Within RPBE, C2H4 on clean Co(0001) (coverage 1.19 per nm², intact) is found to have a d_min(C_ads-Co_surf) of 2.09 Å.